Computed values

Calculations on AlBAsSb [R3m] with r2SCAN yield a density of states within about 0.4 eV of the Fermi level of 0.137 states/eV per atom.

With PET-OMat-S (machine-learned potential), we obtain for PdNiGeSi [Pmn21] (remark: without LO-TO splitting) a top optical phonon of 399 cm-1.

With PBEsol, we obtain for a 2D sheet of ZrSSe (remark: doubtful) an electron affinity of 5.18 eV.

Calculations on Br on the Cl site in matlockite-type BaFCl [P4/nmm] (1 in every 8 substituted) with PBE+D3 yield a calculated widest gap near the Fermi level of 5.311 eV and a calculated gap between filled and empty levels of 5.311 eV.

Calculations on Y substituting for Zr in HfZrO4 [I-4m2] (20% Y) with r²SCANh (remark: doubtful: the cells may be in different spin or electronic states, so their differences needn't come from the stated change) yield a calculated widest gap near the Fermi level of 5.089 eV.

Calculations on the (110) surface of zinc-blende GaAs [F-43m] (22.0 Å film) with revPBE yield an electron affinity of 3.97 eV. Measurements on the (110) surface of GaAs (F-43m) find an electron affinity of 4.07 eV (single crystal, (110) face, photoelectric threshold minus gap).

With SCAN, we obtain for WMoS2Te2 [Cm] a mean electron mass of 0.55 m_e.

With LDA, we obtain for a thin film exposing the (11-20) face of Ga₂NAs (roughly 7 angstroms thick, using the ordered phase's crystallographic axes) a calculated smallest direct gap of 0.598 eV.

With HSE06, we obtain for a sheet of GeSb2Se4 [R3m] (1 layer) (remark: doubtful) an ionization energy of 4.99 eV.

With LDA, we obtain for BaFe2S3 [Cmcm] a density of states within about 0.4 eV of the Fermi level of 0.642 states/eV per atom.

With MACE-MPA-0 (machine-learned potential), we obtain for the (110) facet of Li₂ClBr [P4/mmm] (21.4-Å-thick slab) a surface energy of 0.12 J/m2.

With LDA, we obtain for the (11-20) facet of Sn₂SiGe₃ [P3m1] (slab thickness 4.2 Å, H-passivated) (remark: doubtful: it includes the strain energy of another functional's geometry) a surface energy relative to the bulk and H2 molecules of 0.160 J/m².

With rigid-ion Morse (force field), we obtain for the (001) facet of Ba₂ZnO₃ [C2/c] (18.7-Å-thick slab) a surface energy of 0.91 J/m2.

With PBE+D3(BJ), we obtain for neutral F at an interstitial site in delafossite silver indium oxide (28-atom supercell, elemental reference states) (remark: doubtful: it includes the strain energy of another functional's geometry) a defect formation energy of -1.18 eV.

With MACE-MPA-0 (machine-learned potential), we obtain for GeLu₂TiO₆ [R3] an elastic constant C44 of 63.32 GPa and a highest zone-centre vibration of the computed cell of 644.3 cm⁻¹.

With PBE, we obtain for the (110) facet of tantala [Cmmm] (7.4-Å-thick slab) a mean distance to the nearest neighbour of 1.886 Å, a distance between the film's outermost nuclei of 5.607 Å and a shortest distance between two atoms of 1.833 Å.

With MACE-MPA-0 (machine-learned potential), we obtain for the (100) facet of Ag₂InAlSe₄ [I-4] (12.0-Å-thick slab) a surface energy of 0.51 J/m2.

With PBEsol, we obtain for FeCo2NiB2 [Fmm2] a calculated band gap of 0.00 eV.

With PBE, we obtain for the (010) surface of FeNiB2 [Pmn21] (10.4 Å film) (remark: doubtful) a work function of 4.44 eV.

Calculations on Ni3SnPbS2 [R-3m] with r2SCAN (remark: doubtful: differences from other cells or methods may come from unequal k-meshes, smearings or other settings) yield a highest zone-centre vibration of the computed cell of 369.3 cm⁻¹.

With AM05, we obtain for indium bismuthide [P4/nmm] a mean Fermi velocity of 6.514 10⁵ m/s.

With PET-OMAD-S (machine-learned potential), we obtain for the (110) surface of B2 MgAu [Pm-3m] (6.9 Å film) a surface energy of 0.86 J/m2.

Calculations on the (11-20) surface of AlCu [P-6m2] (5.5 Å film) with PBEsol yield a work function of 4.09 eV.

Calculations on wurtzite cadmium selenide with PBE+D3(BJ) yield a calculated smallest direct gap of 0.627 eV. As measured, it has a band gap of 1.74 eV (α, 298 K).